crystal  case  theory  remark  log10 of an upper bound on the high-pressure rate constant in s⁻¹ (200 °C)  log10 of an upper bound on the high-pressure rate constant in s⁻¹ (300 °C)  log10 of an upper bound on the high-pressure rate constant in s⁻¹ (400 °C)
gas-phase reaction Mn(iPrCp)2 → Mn(iPrCp) + iPrCp  -  a collision-limit estimate on ωB97M(2)//PBE0-D3(BJ)  not checked against measurements; the functionals disagree widely; far from the other functionals; a ground state's spin is unsure  -21.8  -14.0  -8.5
the gas-phase reaction PMe2(hmds) → PMe2 + hmds  hmds: bis(trimethylsilyl)amido  a collision-limit estimate on r2SCAN-D4//PBE0-D3(BJ)  not checked against measurements  -12.6  -6.8  -2.7
the gas-phase reaction VCl3(NMe2) → VCl3 + NMe2  -  a collision-limit estimate on ωB97M-V//PBE0-D3(BJ)  not checked against measurements; unsure, as CCSD(T) disagrees  -7.8  -3.1  0.2
gas-phase reaction ReO3Cl → ReO3 + Cl  -  a collision-limit estimate on ωB97M(2)//PBE0-D3(BJ)  not checked against measurements  -27.9  -20.0  -14.5
the gas-phase reaction SnCl3(NEt2) → SnCl3 + NEt2  -  a collision-limit estimate on CCSD(T)//PBE0-D3(BJ)  not checked against measurements  -8.9  -3.9  -0.4
gas-phase reaction Ti(NMe2)3(Me-amd) → Ti(NMe2)3 + Me-amd  Me-amd: N,N'-dimethylacetamidinato  a collision-limit estimate on ωB97M-V//PBE0-D3(BJ)  not checked against measurements; unsure, as CCSD(T) disagrees  -19.9  -12.9  -8.0
gas-phase reaction SEt2 → SEt + Et  -  a collision-limit estimate on ωB97M-V//PBE0-D3(BJ)  not checked against measurements  -13.2  -7.3  -3.2
gas-phase reaction HfCl3(NEt2) → HfCl3 + NEt2  -  a collision-limit estimate on ωB97M-V//PBE0-D3(BJ)  not checked against measurements  -24.7  -17.0  -11.7
the gas-phase reaction GaMe2F → GaMeF + Me  -  a collision-limit estimate on r2SCAN-D4//PBE0-D3(BJ)  not checked against measurements  -13.8  -8.2  -4.3
gas-phase reaction GaMe2(NH2) → GaMe2 + NH2  -  a collision-limit estimate on r2SCAN-D4//PBE0-D3(BJ)  not checked against measurements  -22.7  -15.6  -10.7
gas-phase reaction Li(hfac) → Li + hfac  hfac: hexafluoroacetylacetonato  a collision-limit estimate on CCSD(T)//PBE0-D3(BJ)  not checked against measurements  -40.8  -30.6  -23.4
gas-phase reaction Ca(MeCp)2 → Ca(MeCp) + MeCp  -  a collision-limit estimate on ωB97M-V//PBE0-D3(BJ)  not checked against measurements  -22.8  -15.3  -10.0
gas-phase reaction Si(OMe)3(OtBu) → Si(OMe)3 + OtBu  -  a collision-limit estimate on PBE0-D3(BJ)  not checked against measurements  -34.6  -25.0  -18.3
gas-phase reaction ScCp2(hmds) → ScCp2 + hmds  hmds: bis(trimethylsilyl)amido  a collision-limit estimate on ωB97M-V//PBE0-D3(BJ)  not checked against measurements  -23.2  -15.3  -9.8
the gas-phase reaction Mo(CO)5(PF3) → Mo(CO)4(PF3) + CO  -  a collision-limit estimate on PBE0-D3(BJ)  not checked against measurements  -1.8  1.5  3.9
gas-phase reaction AlBr3(SMe2) → AlBr3 + Me2S  -  a collision-limit estimate on ωB97M(2)//PBE0-D3(BJ)  not checked against measurements  5.0  7.3  8.9
gas-phase reaction Sn(NH2)4 → Sn(NH2)3 + NH2  -  a collision-limit estimate on r2SCAN-D4//PBE0-D3(BJ)  not checked against measurements  -11.3  -6.1  -2.5
gas-phase reaction Ga(NHtBu)3 → Ga(NHtBu)2 + NHtBu  -  a collision-limit estimate on CCSD(T)//PBE0-D3(BJ)  not checked against measurements  -17.9  -11.1  -6.3
gas-phase reaction PCl2 → PCl + Cl  -  a collision-limit estimate on PBE0-D3(BJ)  not checked against measurements  -20.4  -14.1  -9.7
gas-phase reaction SnMe(NMe2)3 → SnMe(NMe2)2 + NMe2  -  a collision-limit estimate on CCSD(T)//PBE0-D3(BJ)  not checked against measurements  -7.9  -3.0  0.5
gas-phase reaction Mg(NHtBu)2 → Mg(NHtBu) + NHtBu  -  a collision-limit estimate on r2SCAN-D4//PBE0-D3(BJ)  not checked against measurements  -13.4  -7.5  -3.4
the gas-phase reaction MgCpI → MgCp + I  -  a collision-limit estimate on ωB97M(2)//PBE0-D3(BJ)  not checked against measurements  -20.7  -14.2  -9.7
gas-phase reaction [BeBr2]2 → 2 BeBr2  -  a collision-limit estimate on CCSD(T)//PBE0-D3(BJ)  not checked against measurements  6.3  8.2  9.6
gas-phase reaction [Y(OSiMe3)3]2 → 2 Y(OSiMe3)3  -  a collision-limit estimate on ωB97M(2)//PBE0-D3(BJ)  not checked against measurements  -7.6  -1.6  2.6